DFT results

compound, space group, case, functional, remark, result
hcp Ru Σ7 (0001) twist grain boundary containing Ta, -, areal solute density 1/1.33 nm⁻², RPBE, only its sign in r2SCAN was checked against measurements, Rice-Wang change in the work of separation per solute atom (negative if embrittling) (solute at its most stable site on either fracture surface) -0.10 eV
ZnO, -, "Hf_Zn defect, at the chemical-potential limit giving the lowest formation energy, Δμ(Hf) = -4.84 eV, Δμ(Zn) = 0 eV (elemental references)", r2SCAN with HSE06 band edges, not checked against measurements, formation energy with Fermi level at valence band top (charge +2) -3.29 eV; formation energy with Fermi level in mid gap -0.75 eV
4H-SiC, P63mc, "C on Si's site next to interstitial H, in its lowest form at each charge", HSE, not checked against measurements, "lowest principal value of the elastic dipole (positive if it expands the crystal) (charge -1, Fermi level at the valence band top) -8.8 eV; middle principal value of the elastic dipole (positive if it expands the crystal) (charge -1, Fermi level at the valence band top) -8.4 eV; highest principal value of the elastic dipole (positive if it expands the crystal) (charge -1, Fermi level at the valence band top) 12.3 eV"
the aqueous cleavage of the Si-N bond of SiF3-NH2 (a cluster model of silicon nitride) by OH⁻, -, "3 further explicit waters, etchant at 1 mol/L, associative path", r2SCAN-D4/SMD//B3LYP-D4, "this method missed its lab check; in ωB97M-V/SMD it lies below a neighboring minimum, so is no barrier from that side", "Gibbs energy of the second transition state relative to the separated reactants (2 H transfers, 25 °C) -1.6 kJ/mol; Gibbs energy of the fourth transition state relative to the separated reactants (H transfer, 25 °C) -55.8 kJ/mol"
distorted cubic TaN(100) without adsorbates, -, "C atom (bonded to 2 O and C, and to N of the surface) of intact adsorbed acetic acid, surface coverage 0.65 nm⁻²", RPBE ΔSCF on r2SCAN+rVV10 geometries, "its lab check passed, but had no case like this; the thin slab distorts; the surface is metastable, as it has a lower form; the slab is probably too thin, so it may be 0.4 eV off; at best metastable, as a reacted form is lower", "core-level C 1s binding energy (from the Fermi level, calibrated to one measured line) 288.74 eV"
Mo3Si, No. 223, paired Mo and Si vacancies, r²SCAN, not checked against measurements, migration volume 1.5 Å³; Vineyard attempt frequency 13 THz; magnitude of the saddle's imaginary frequency 1.7 THz
a-InGaZnO (In:Ga:Zn = 1:3:2), -, "O atom (neighbours Ga at 1.87 Å (which has 4 O), In at 2.08 Å (5 O), In at 2.48 Å (6 O)), defect-free, melt-quenched sample 1", r2SCAN ΔSCF, not checked against measurements; a learned potential made the glass, core-level O 1s binding-energy shift (relative to its element's mean in the defect-free film) -0.76 eV
oxygen vacancy (V_O) in amorphous indium zinc oxide with In:Zn = 1:5, -, "150-atom supercell, sample 2, EF at the CBM, referenced to ½O2", HSE06 (relaxed in HSE06), a learned potential made the glass; not checked against measurements, formation energy at the most stable site (charge +2) 1.43 eV; formation energy at the most stable site (charge 0) 2.59 eV
amorphous In-Ga-Zn oxide (In:Ga:Zn = 5:1:3), -, "O atom (neighbours Zn at 1.98 Å (which has 4 O), Zn at 2.02 Å (5 O), In at 2.14 Å (6 O), In at 2.28 Å (5 O); 2.56 Å from the defect) at interstitial H (charge -1; as H on metal; nearest metals In at 1.8 Å, Zn at 1.9 Å, In at 2.7 Å, Zn at 2.8 Å and Zn at 3.6 Å)", LAK ΔSCF on r2SCAN geometries, "not checked against measurements; a learned potential made the glass; usually not the lowest form at this charge; without the cell's charged background, about 0.2 eV higher per unit of positive charge", core-level O 1s binding-energy shift (relative to its element's mean in the defect-free film) -0.68 eV
Cu2O(100) with 5.6×10¹⁴ cm⁻² bridging OH (copper native oxide model), -, "reaction Hf(NMe2)4 → Hf(NMe2)3* + NMe2* (Hf(NMe2)4 = tetrakis(dimethylamido)hafnium) at a full inhibitor layer of ethanol (bound by EtOH + OH* → C2H5O* + H2O; 5.6 per nm²), less one molecule per cell,, in-plane cell area 1.43 nm²", HSE06-D3(BJ)//r2SCAN+rVV10, not checked against measurements; other bonds change too, reaction energy (from the separated reactants to the adsorbed products) 0.79 eV
(101) surface of α-cristobalite SiO2 with a single-silanol density of 4.9 nm⁻², -, "O atom (in Cl3H2HfO3Ti; bonded to H, Hf and Ti) of the adsorbed product of the step Hf-O-H* + TiCl4 → Hf-O-TiCl3* + HCl (earlier: HfCl4 binds at O-H and loses Cl as HCl, then H2O replaces the grafted group's Cl with OH, releasing HCl (three times)), surface coverage 0.61 nm⁻²", HSE06 ΔSCF on r2SCAN+rVV10 geometries, not checked against measurements; the product may have lower forms, core-level O 1s binding-energy shift (relative to O bonded to 2 H in gaseous H2O) -1.61 eV
CH3C(CH2)CH3 adsorbate on the Al/Ni-terminated NiAl(110) facet, -, -, rev-vdW-DF2, -, zero-point energy change on adsorption 0.01 eV; net Bader charge on the adsorbate -0.03 e; work function change on adsorption (one adsorbate per 0.94 nm²) -0.60 eV; highest harmonic wavenumber of the adsorbate 3116 cm-1
a Ge dangling bond (backed by two Si and one Ge) near the interface of SiO2 on relaxed Si0.5Ge0.5(001), -, "0.9 Å into the Si0.5Ge0.5 from interface 1, total charge +1, reaction: Ge-H + H in a bond of the channel → bare Ge + H2", HSE, one path at one site in one model; this method missed its lab check, forward barrier 1.09 eV; reverse barrier 0.39 eV; reaction energy (final less initial state) 0.70 eV
reaction Si2Cl6* → SiCl2SiCl3* + Cl* on Si-terminated CoSi2(111) precovered with 2.0 Co(Cp) per nm², -, slab cell with a surface area of 1.49 nm², rev-vdW-DF2, "this method missed its lab check on clean surfaces' barriers; the barrier may be too low, as DFT didn't follow the whole path", activation barrier from the adsorbed reactant 0.81 eV; reverse activation barrier from the separately adsorbed products 2.42 eV; energy of the transition state relative to the gas-phase reactant 0.20 eV
Si36N22C28H54 model of a-SiCN:H at 39 at% H, -, "reaction Si-H + H2 → Si-H + H2 of one molecule with one Si-H bond, at one 1.48 Å Si–H bond selected for a low transition-state energy, attacked Si coordinated by 1 H and 3 C, leaving H by 1 Si", r2SCAN+rVV10, "the glass is a bond-switching model; other bonds change too; the highest of 2 saddles; rough, as the saddle's unstable mode wasn't resolved", zero-point correction to the transition-state energy (relative to the free gas and the empty glass) 0.11 eV
"hydroxylated m-ZrO2 (-111) surface, bridging OH density 4.5 nm⁻²", -, "etch step *Zr + *OH + HF(g) + H2O(g) → *Zr-F + H2O(g) + H2O(g) (HF turning OH into H2O, with H2O as the proton's relay), 1.33 nm² slab cell", rev-vdW-DF2//r2SCAN+rVV10, not checked against measurements, "co-adsorption energy of both molecules before reaction (negative if bound) -1.95 eV; reaction energy (from the separated reactants to the separated products) -0.51 eV; reaction energy (from the separated reactants to the adsorbed products, before desorption) -2.18 eV; desorption energy of both gaseous products 1.67 eV"
a-InGaZnO (In:Ga:Zn = 3:1:2), -, "In atom (neighbours O at 2.16, 2.18, 2.19, 2.21, 2.29 and 2.36 Å; nearest metal In at 3.32 Å; 5.32 Å from the defect) at an O vacancy (charge +1; the missing O was bonded to 1 In and 2 Zn; nearest metals In at 2.0 Å, Zn at 2.1 Å, Zn at 2.2 Å, In at 3.3 Å and Ga at 3.5 Å)", HSE06 on r2SCAN geometries, a learned potential made the glass; this form is never the stable one in HSE06, net s spin on the atom (in its PAW sphere) 0.002 electrons; net p spin on the atom (in its PAW sphere) 0.000 electrons; net d spin on the atom (in its PAW sphere) 0.000 electrons
Ia-3 phase of In2O3 with titanium incorporated at 3.12% of its indium sites (9.5×10²⁰ dopants per cm³), -, "periodic array of neutral dopants, site beside 6 O, at the undoped r2SCAN lattice, site symmetry 2", r²SCAN, "not checked against measurements; another form is close in energy, and other methods may prefer it", change from spin-orbit coupling in the Fermi level's depth in the band (undoped host with as many electrons in rigid bands) -0.001 eV
bare Mo(110), -, "Si atom (in C6H16NSi; bonded to 2 H and N, and to 3 Mo of the surface) of reacted SiH3(NiPr2) (split into C6H16NSi (on Mo) and H (on Mo)), coverage 0.89 per nm²", RPBE ΔSCF on r2SCAN+rVV10 geometries, not checked against measurements; other products may be lower, "core-level Si 2p3/2 binding-energy shift (relative to Si bonded to 3 H and N in gaseous SiH3(NiPr2), after adding the adsorbate-free surface's work function) -1.93 eV"
"Ti-site co-substituted SrTiO3 perovskite (1 Y + 1 Nb, 4-f.u. cell)", -, "lowest-energy configuration found, zero stress, space group P1", r2SCAN+rVV10, not checked against measurements, mean bond length of Nb 1.972 Å; shortest bond of Nb 1.944 Å; effective coordination number of Nb 5.7; largest displacement of Nb from its ideal site 0.12 Å; largest displacement of O from its ideal site 0.58 Å
"Si(111) capped by a monolayer of H, one on each topmost Si", -, "etch step (*Si)3SiH + F2(g) → (*Si)3SiF + HF(g) (F2 replacing H), 1.15 nm² slab cell", HSE06-D3(BJ)//r2SCAN+rVV10, not checked against measurements, "reaction energy (from the separated reactants to the separated products) -6.66 eV; reaction energy (from the separated reactants to the adsorbed products, before desorption) -6.78 eV; desorption energy of the gaseous product 0.12 eV"
"InGaZnO4 (amorphous, low density, 5.24 g/cm³)", -, "Zn atom (bonded to 4 O; to 3 O without the defect; 2.74 Å from the defect) at interstitial H (charge +1; as a hydroxyl; nearest metals In at 2.6 Å, In at 2.7 Å, In at 2.7 Å, Zn at 2.7 Å and Zn at 3.6 Å)", HSE06 on r2SCAN geometries, such values missed their lab check; a learned potential made the glass, quadrupole coupling C_Q of ⁶⁷Zn 42.8 MHz
the gas-phase dissociative ionization e⁻ + SeCl(NH2) → Se(NH2) + Cl⁺ + 2 e⁻, -, -, CCSD(T)//ωB97X-D3(BJ), not checked against measurements, thermochemical threshold energy at 0 K 15.44 eV
fcc Cu(100) with one adsorbed Ta atom per cell, -, 102 Å² surface cell, r2SCAN + Boltzmann transport, this method missed its lab check, "diffuseness 1 - p of electron scattering (share of drift momentum lost, 0 if specular) 0.661; added resistivity times thickness per surface of a thick film 7.54 μΩ cm nm; diffuse-scattering cross-section per defect 66.9 Å²; rise in resistivity times thickness over the clean surface's, scaled to one defect per nm² 7.64 μΩ cm nm"
O vacancy near the amorphous Al2O3/amorphous In3GaZn2O8 interface, -, "2.2 Å into the amorphous Al2O3 from interface 1, total charge 0, reaction: the O vacancy + H2 → 2 H on its cations", r2SCAN+rVV10, one path at one site in one model; may include a change elsewhere in the stack; not checked against measurements, reverse barrier 0.28 eV
one Li atom on free-standing monolayer 1H-MoS2 with a vacancy of one Mo and three of its S neighbours (cut from the upper face), -, -, rev-vdW-DF2 on r2SCAN+rVV10 geometries, not checked against measurements; leaving the opening costs more, barrier to pass through the sheet from where it lands (from above) 0.20 eV; barrier to pass through the sheet from where it lands (from below) 0.25 eV
ordered Hf0.5Zr0.5O2, No. 7, "Al_Zr-Al_Zr, polar orthorhombic phase, Hf and Zr in alternate (001) planes, charge -2, atom: Al with 6 O at 1.85 to 2.20 Å, part of the defect", PBEsol ΔSCF on r2SCAN geometries, "such values missed their lab check, which had only other elements", core-level Al 2p binding-energy shift (relative to Al on Hf's site at charge -1) -0.47 eV
YPd, No. 63, "r2SCAN-relaxed structure, a < c < b", HSE06 + Boltzmann transport with a constant mean free path, the same calculation in r2SCAN missed its lab check; the mean Hall coefficient's sign depends on the scattering that is assumed; so anisotropic that a polycrystal's value can lie far from the mean, ordinary weak-field Hall coefficient at 295 K (negative if electron-like) (field along a) -0.217 ×10⁻¹⁰ m³/C; ordinary weak-field Hall coefficient at 295 K (negative if electron-like) (field along b) 0.391 ×10⁻¹⁰ m³/C; ordinary weak-field Hall coefficient at 295 K (negative if electron-like) (field along c) 0.423 ×10⁻¹⁰ m³/C; ordinary weak-field Hall coefficient at 295 K (negative if electron-like) (averaged over directions) 0.199 ×10⁻¹⁰ m³/C
electron-impact fragmentation of SiHBrI gas into the cation SiHI⁺ and the atomic anion Br⁻, -, -, PBE0-D3(BJ)//ωB97X-D3(BJ), not checked against measurements, thermochemical threshold energy at 0 K 8.21 eV
interstitial H near the interface of pseudomorphic Si0.75Ge0.25 on Si(001), -, "8.3 Å into the Si0.75Ge0.25 from interface 1, bonded to 2 Si at charge +1, bonded to 1 Si at charge -1", HSE, one site in one model; a metastable level; this method missed its lab check, transition level above valence band of Si0.75Ge0.25 (+1/0) 0.71 eV; transition level below conduction band of Si0.75Ge0.25 (+1/0) 0.20 eV; transition level above valence band of Si (+1/0) 0.97 eV; transition level below conduction band of Si (+1/0) 0.16 eV; transition level above valence band of Si0.75Ge0.25 (0/-1) 0.22 eV; transition level below conduction band of Si0.75Ge0.25 (0/-1) 0.70 eV
gaseous BH2(PH3)⁻, -, "singlet, rearranged, anion of: dihydrido(phosphine)boron", ωB97X-D3(BJ), -, Hirshfeld charge on the B atom -0.23 e
the reaction CpH* → (Cp)* + H* on Rh(111) precovered with 7.9 CO per nm², -, 1.01 nm² cell, rev-vdW-DF2, not checked against measurements, reaction energy (each species adsorbed separately) -0.47 eV